Calculated properties

EuRhGa (P4/nmm, no. 129); hybrid DFT (HSE06); calculated band gap E_g: 0.00 eV
In3Al2AsSb4 (R3m, no. 160); hybrid DFT (HSE06); calculated band gap E_g: 0.27 eV
SnO (tin monoxide) (Pca21, no. 29), at p = 4 GPa; r2SCAN+rVV10 (remark: doubtful: the cell's symmetry or starting geometry may have kept it from a lower structure); calculated band gap E_g: 1.53 eV [measured: SnO (P4/nmm) at ambient pressure: band gap = 0.7 eV (indirect, optical absorption)]
CoCu4 (C2/m, no. 12); DFT (r2SCAN); calculated band gap E_g: 0.00 eV
Ta5Mn (P4/mmm, no. 123); HSEsol; calculated band gap E_g: 0.00 eV
CaMg3Ta2N6 (P1); HISS+SOC; calculated band gap E_g: 4.66 eV
Zr2CuGe (P4/mmm, no. 123), keeping the Ti2CuGe lattice; HSEsol; calculated band gap E_g: 0.00 eV
SnZnTe2 (P3m1, no. 156); HISS+SOC; calculated band gap E_g: 0.48 eV
Cr7Ge (Pm-3, no. 200); HISS; calculated band gap E_g: 0.00 eV
Rh3Al (P4/mbm, no. 127), keeping the Pd3Al lattice; DFT-LDA; calculated band gap E_g: 0.00 eV
Al2S3 (aluminum sulfide) (R-3, no. 148); TASK; calculated band gap E_g: 3.69 eV [measured: Al2S3 (P61): band gap = 4.1 eV]
LiAlSiO4 (I-4, no. 82); hybrid DFT (HSE06); calculated band gap E_g: 7.14 eV
Zr6AlGa2N3 (C2/m); LDA (VWN); calculated band gap E_g: 0.00 eV
InAl3P3Sb (Pmm2, no. 25), +3% equibiaxial strain in (001), other strain components zero; DD-PBE0; calculated band gap E_g: 1.53 eV
Ba2Ta2Se2OF2 (I4/mmm), on the lattice of Ba2V2Se2OF2; DFT (PBEsol) (remark: doubtful: it relaxed to a cell whose proportions differ from the given one's by over 8%); calculated band gap E_g: 0.00 eV
VAl (Cmcm, no. 63); PBEsol+DMFT; calculated band gap E_g: 0.00 eV